{"formula": "ZrFe2Co3", "sg": "P6/mmm, no. 191", "xc": "DFT (r2SCAN)", "maximum local magnetic moment [μ_B]": 2.75, "saturation magnetic polarisation J_s [T]": 1.36, "magnitude of the spin polarisation P at the Fermi energy [%]": 18, "energy of the lowest non-ferromagnetic order relative to the ferromagnetic state [meV per magnetic atom]": 147}
{"formula": "Y2Co3Al", "sg": "P3_121, no. 152", "xc": "DFT (r2SCAN)", "maximum local magnetic moment [μ_B]": 1.71, "saturation magnetic polarisation J_s [T]": 0.45, "magnitude of the spin polarisation P at the Fermi energy [%]": 14, "energy of the lowest non-ferromagnetic order relative to the ferromagnetic state [meV per magnetic atom]": 34.4}